First-principles data

According to DFT (PBEsol), the (100) PtRuRe$_{2}$Si$_{2}$ surface (Pmn2$_{1}$, #31) (5.9 Å thick film) has a vacuum work function of 5.09 eV.

At the DFT (PBEsol) level, the (0001) surface of rhombohedral Sb (R-3m) (7.3 Å film) shows a vacuum work function of 4.32 eV. Experiment gives Sb (A7, R-3m) a work function of 4.56 eV (photoelectric).

According to DFT (r2SCAN), the (100) low-temperature Sn$_{2}$Ni$_{3}$ surface (7.1 Å thick film) has a vacuum work function of 4.61 eV.

According to DFT (PBEsol), the (11$\bar{2}$0) WC-type niobium mononitride surface (5.9 Å thick film) has a vacuum work function of 4.05 eV. Experiment gives NbN (phase not stated) a work function of 3.92 eV.

At the DFT (r2SCAN) level, the (11-20) surface of TiP-type HfAs (P63/mmc) (9.4 Å film) shows a vacuum work function of 3.93 eV.

According to DFT (PBEsol), a (110)-oriented slab of CdScMgSr (ca. 8 Å thick, outermost strontium exchanged for calcium) has a vacuum work function of 3.38 eV.

According to DFT (PBE), the (11$\bar{2}$0) NiAs-type SnAu surface (4.3 Å thick film) has a vacuum work function of 3.88 eV.

At the DFT (PBEsol) level, the (010) surface of HfTiN (Cmmm) (11.2 Å film) shows a vacuum work function of 3.62 eV.

At the DFT (r2SCAN) level, the (010) NiRuSi$_{2}$ surface (Pmn2$_{1}$, #31) (10.9 Å thick film) shows a vacuum work function of 4.60 eV.

According to DFT (PBE), a (010)-oriented slab of Al$_{2}$Ti (ca. 12 Å thick, outermost aluminum exchanged for cobalt) has a vacuum work function of 3.24 eV.

At the DFT (PBE) level, the (010) surface of Si2C (C2221) (7.3 Å film) (remark: doubtful: the cells may differ in a second way, such as a distortion that only some of them made, so their differences needn't come from the stated change) shows a vacuum work function of 4.52 eV.

At the PBE+D3(BJ) level, a two-dimensional structure of NbFeSe$_{4}$ (Cm, #8) (3L) (remark: doubtful) shows a vacuum work function of 4.74 eV.

According to DFT (r2SCAN), a (001)-oriented slab of CoRh (film thickness ca. 8 Å, Miller–Bravais indices {10-11} in the hexagonal parent, Ni substitution at the outermost Co positions) has a vacuum work function of 4.68 eV.

At the DFT (PBE) level, the (11$\bar{2}$0) GaInTe$_{2}$ surface (R$\bar{3}$m, #166) (6.4 Å thick film) shows a vacuum work function of 4.26 eV.

According to DFT (PBE), the (100) MoTiC surface (I$\bar{4}$m2, #119) (6.4 Å thick film) has a vacuum work function of 3.95 eV.

According to DFT (PBEsol), the (001) surface of C49 TiSi2 (Cmcm) (5.4 Å film) has a vacuum work function of 4.49 eV. As measured, TiSi2 (Fddd) has a work function of 4.1 eV.

According to DFT (PBEsol), the (110) zincblende gallium bismuthide surface (13.4 Å thick film) has a vacuum work function of 4.12 eV.

According to DFT (LDA), the (110) surface of Re2AlB2 (Cmmm) (11.7 Å film) has a vacuum work function of 5.12 eV.

According to DFT (r2SCAN), the (010) PtHfSi$_{2}$ surface (Pmn2$_{1}$, #31) (11.4 Å thick film) has a vacuum work function of 3.89 eV.

According to DFT (r2SCAN), the (010) MoW surface (Cmmm, #65) (9.0 Å thick film) has a vacuum work function of 4.78 eV.

According to DFT (PBEsol), the (110) niobium arsenide surface (I4$_{1}$md, #109) (7.3 Å thick film) has a vacuum work function of 4.12 eV.

According to DFT (PBE), the (110) Fe$_{2}$BaS$_{3}$ surface (Cmcm, #63) (13.6 Å thick film) (remark: doubtful) has a vacuum work function of 3.42 eV.

According to DFT (PBEsol), a (11$\bar{2}$0)-oriented slab of nickel(II) telluride (approximately 8 Å thick) has a vacuum work function of 4.63 eV.

According to optB88-vdW, the (100) surface of Si2CGe (P-4m2) (12.2 Å film) (remark: doubtful) has a vacuum work function of 4.48 eV.

At the DFT (PBEsol) level, the (11-20) surface of ZrRuN2 (R-3m) (5.0 Å film) shows a vacuum work function of 4.29 eV.

At the rSCAN level, the (0001) Mo$_{3}$W surface (R$\bar{3}$m, #166) (5.4 Å thick film) shows a vacuum work function of 4.17 eV.

According to DFT (PBE), the (0001) Ga$_{2}$InAu$_{2}$ surface (P6$_{3}$/mmc, #194) (6.6 Å thick film) has a vacuum work function of 4.08 eV.

According to DFT (PBEsol), the (10-10) surface of TiTaN2 (P-3m1) (5.1 Å film) has a vacuum work function of 4.23 eV.

At the DFT (r2SCAN) level, the (10$\bar{1}$0) RuScGe surface (P$\bar{6}$2m, #189) (11.9 Å thick film) shows a vacuum work function of 3.98 eV.

According to DFT (PBEsol), a neutral Vac$_{\mathrm{In}}$ center in a sheet of indium monosulfide (supercell size: 36 atoms) has a vacuum work function of 6.04 eV.

According to DFT (PBEsol), the (010) NiCoGeSi surface (Pmc2$_{1}$, #26) (17.5 Å thick film) has a vacuum work function of 4.39 eV.

At the DFT (PBEsol) level, the (100) W$_{2}$TaSi$_{6}$ surface (C2/m, #12) (15.8 Å thick film) shows a vacuum work function of 4.34 eV.